W (space group Im-3m), ordered alloy with Ru substituting for 1 of 16 W atoms, neutral W15Ru cell of symmetry Pm-3m, in tension along [100], other stresses relaxed | r2SCAN | volumetric strain at a tensile strain of 1% 0.4 % | volumetric strain at a tensile strain of 2.5% 1.1 % | volumetric strain at a tensile strain of 5% 2.1 % | volumetric strain at a tensile strain of 7.5% 3.0 % | volumetric strain at a tensile strain of 10% 3.8 % | volumetric strain at a tensile strain of 12.5% 4.3 %
AlAs (aluminum arsenide) (space group F-43m), under a constant hydrostatic tension of 2 GPa, in tension along [100], other stresses relaxed, stress and strain counted from the hydrostatic state | r2SCAN | volumetric strain at a tensile strain of 30% 19.9 % | volumetric strain at a tensile strain of 32.5% 22.2 % | volumetric strain at a tensile strain of 35% 23.4 % | volumetric strain at a tensile strain of 37.5% 24.9 % | volumetric strain at a tensile strain of 40% 24.8 %
InAs (indium arsenide) (space group F-43m), in compression along [100], other stresses relaxed | r2SCAN | dilatation ΔV/V_0 at an applied compressive strain of 12% -3.4 % | dilatation ΔV/V_0 at an applied compressive strain of 14% -4.0 % | dilatation ΔV/V_0 at an applied compressive strain of 16% -4.7 % | dilatation ΔV/V_0 at an applied compressive strain of 18% -5.4 % | dilatation ΔV/V_0 at an applied compressive strain of 20% -6.2 % | dilatation ΔV/V_0 at an applied compressive strain of 22% -7.0 %
Ru (space group P63/mmc), ordered alloy with Ga substituting for 1 of 16 Ru atoms, neutral Ru15Ga cell of symmetry P-6m2, in tension along [0001], other stresses relaxed | r2SCAN (remark: run without spin, though a magnetic state lies lower at the highest stress) | volumetric strain at a tensile strain of 15% 8.4 % | volumetric strain at a tensile strain of 17.5% 9.8 %
GaN (gallium nitride) (space group P63mc), ordered alloy with Al substituting for 1 of 8 Ga atoms, wurtzite structure, neutral Ga7AlN8 cell of symmetry P3m1, in tension along [0001], other stresses relaxed | r2SCAN | volumetric strain at a tensile strain of 1% 0.6 % | volumetric strain at a tensile strain of 2.5% 1.6 % | volumetric strain at a tensile strain of 5% 3.4 % | volumetric strain at a tensile strain of 7.5% 5.3 % | volumetric strain at a tensile strain of 10% 7.3 % | volumetric strain at a tensile strain of 12.5% 9.7 %
Ti-Al compound TiAl (space group P4/mmm), L10 structure, in tension along [110], other stresses relaxed | r2SCAN (remark: past the first instability in r2SCAN) | volumetric strain at a tensile strain of 16.2% 4.0 % | volumetric strain at a tensile strain of 17.5% 3.6 %
TiN (space group Fm-3m), ordered alloy with Zr on 1 of 8 Ti sites, neutral Ti7ZrN8 cell of symmetry Fm-3m, in tension along [100], other stresses relaxed | r2SCAN | volumetric strain at a tensile strain of 15% 10.1 % | volumetric strain at a tensile strain of 17.5% 11.8 % | volumetric strain at a tensile strain of 20% 13.6 %
ZnO (zinc oxide) (space group P63mc), wurtzite structure, in compression along [2-1-10], other stresses relaxed | r2SCAN | dilatation ΔV/V_0 at an applied compressive strain of 12% -5.2 %
SiC (space group P63mc), wurtzite structure, in tension along [2-1-10], other stresses relaxed | r2SCAN | volumetric strain at a tensile strain of 15% 10.4 % | volumetric strain at a tensile strain of 17.5% 12.0 % | volumetric strain at a tensile strain of 20% 13.5 % | volumetric strain at a tensile strain of 22.5% 14.9 % | volumetric strain at a tensile strain of 25% 16.2 % | volumetric strain at a tensile strain of 27.5% 17.2 %
ZrC (zirconium carbide) (space group Fm-3m), in tension along [100], other stresses relaxed | r2SCAN (remark: past the first instability in r2SCAN) | volumetric strain at a tensile strain of 10% 6.7 % | volumetric strain at a tensile strain of 12.5% 8.5 % | volumetric strain at a tensile strain of 15% 10.3 % | volumetric strain at a tensile strain of 17.5% 12.2 % | volumetric strain at a tensile strain of 20% 14.2 % | volumetric strain at a tensile strain of 22.5% 16.2 %
RuSi (ruthenium silicide) (space group Pm-3m), in shear on (001) along [100], other stresses relaxed | r2SCAN | ΔV/V_0 at shear strain γ = 1.4% 0.0 % | ΔV/V_0 at shear strain γ = 3.5% 0.1 % | ΔV/V_0 at shear strain γ = 7% 0.4 % | ΔV/V_0 at shear strain γ = 10.5% 1.0 %
Co (space group Fm-3m), in tension along [100], other stresses relaxed | PBEsol (remark: past the first instability in PBEsol) | volumetric strain at a tensile strain of 45% 25.1 % | volumetric strain at a tensile strain of 47.5% 26.9 %
Al-Sc compound Al3Sc (space group Pm-3m), L12 structure, under a constant hydrostatic pressure of 4 GPa, in shear on (111) along [11-2], other stresses relaxed, stress and strain counted from the hydrostatic state | r2SCAN | ΔV/V_0 at shear strain γ = 19.8% 2.0 % | ΔV/V_0 at shear strain γ = 21% 2.2 % | ΔV/V_0 at shear strain γ = 22.8% 2.4 % | ΔV/V_0 at shear strain γ = 24.5% 2.6 %
CdSe (space group F-43m), in tension along [111], other stresses relaxed | r2SCAN | volumetric strain at a tensile strain of 15% 7.5 % | volumetric strain at a tensile strain of 16.4% 8.9 % | volumetric strain at a tensile strain of 17.5% 9.9 % | volumetric strain at a tensile strain of 18.1% 10.9 % | volumetric strain at a tensile strain of 18.8% 11.8 % | volumetric strain at a tensile strain of 20% 13.9 %
Co-Al compound CoAl (space group Pm-3m), in shear on (123) along [11-1], other stresses relaxed | r2SCAN (remark: run without spin, though a magnetic state lies lower at the highest stress) | ΔV/V_0 at shear strain γ = 21% 2.5 % | ΔV/V_0 at shear strain γ = 24.5% 3.2 % | ΔV/V_0 at shear strain γ = 26.2% 3.6 % | ΔV/V_0 at shear strain γ = 28% 3.9 %
Ni-Al compound NiAl3 (space group Pnma), cementite-type structure, axes c < a < b, in tension along [001], other stresses relaxed | r2SCAN | volumetric strain at a tensile strain of 13.8% 6.0 % | volumetric strain at a tensile strain of 15% 6.5 % | volumetric strain at a tensile strain of 16.2% 6.9 % | volumetric strain at a tensile strain of 17.5% 7.2 %
WC (space group P-6m2), WC-type structure, under a constant hydrostatic pressure of 8 GPa, in tension along [2-1-10], other stresses relaxed, stress and strain counted from the hydrostatic state | r2SCAN | volumetric strain at a tensile strain of 30% 8.3 %
Ti5Si3 (space group P63/mcm), Mn5Si3-type structure, in shear on (01-10) along [2-1-10], other stresses relaxed | r2SCAN (remark: run without spin, though a magnetic state lies lower at the highest stress) | ΔV/V_0 at shear strain γ = 1.4% 0.0 % | ΔV/V_0 at shear strain γ = 3.5% 0.1 % | ΔV/V_0 at shear strain γ = 7% 0.2 % | ΔV/V_0 at shear strain γ = 10.5% 0.5 % | ΔV/V_0 at shear strain γ = 14% 0.8 % | ΔV/V_0 at shear strain γ = 17.5% 1.3 %
NbSi2 (niobium silicide) (space group P6222), C40 structure, in shear on (0001) along [-12-10], other stresses relaxed | r2SCAN | ΔV/V_0 at shear strain γ = 1.4% 0.0 % | ΔV/V_0 at shear strain γ = 3.5% 0.0 % | ΔV/V_0 at shear strain γ = 7% 0.1 % | ΔV/V_0 at shear strain γ = 10.5% 0.2 % | ΔV/V_0 at shear strain γ = 14% 0.4 % | ΔV/V_0 at shear strain γ = 17.5% 0.7 %
Mo3Si (molybdenum silicide) (space group Pm-3n), Cr3Si-type structure, in shear on (011) along [100], other stresses relaxed | r2SCAN | ΔV/V_0 at shear strain γ = 1.4% 0.0 % | ΔV/V_0 at shear strain γ = 3.5% 0.0 % | ΔV/V_0 at shear strain γ = 7% 0.2 % | ΔV/V_0 at shear strain γ = 10.5% 0.4 % | ΔV/V_0 at shear strain γ = 14% 0.7 % | ΔV/V_0 at shear strain γ = 17.5% 1.2 %
GeTe (space group R3m), polar rhombohedral structure, in uniaxial strain normal to (0001), lateral lattice held | r2SCAN | volumetric strain at a tensile strain of 15% 15.0 % | volumetric strain at a tensile strain of 18% 18.0 % | volumetric strain at a tensile strain of 21% 21.0 % | volumetric strain at a tensile strain of 24% 24.0 %
Rh-Al compound RhAl (space group Pm-3m), in shear on (110) along [1-11], other stresses relaxed | r2SCAN | ΔV/V_0 at shear strain γ = 1.4% 0.0 % | ΔV/V_0 at shear strain γ = 3.5% 0.1 % | ΔV/V_0 at shear strain γ = 7% 0.4 % | ΔV/V_0 at shear strain γ = 10.5% 0.6 % | ΔV/V_0 at shear strain γ = 14% 1.0 % | ΔV/V_0 at shear strain γ = 17.5% 1.4 %
Mo-Al compound Mo3Al (space group Pm-3n), Cr3Si-type structure, in tension along [111], other stresses relaxed | r2SCAN | volumetric strain at a tensile strain of 1% 0.4 % | volumetric strain at a tensile strain of 2.5% 1.1 % | volumetric strain at a tensile strain of 5% 2.2 % | volumetric strain at a tensile strain of 7.5% 3.4 % | volumetric strain at a tensile strain of 10% 4.5 % | volumetric strain at a tensile strain of 12.5% 5.7 %
BAs (space group F-43m), under a constant hydrostatic tension of 2 GPa, in tension along [111], other stresses relaxed, stress and strain counted from the hydrostatic state | r2SCAN | volumetric strain at a tensile strain of 14.1% 12.8 % | volumetric strain at a tensile strain of 15% 13.8 % | volumetric strain at a tensile strain of 16.2% 14.9 % | volumetric strain at a tensile strain of 17.5% 16.1 %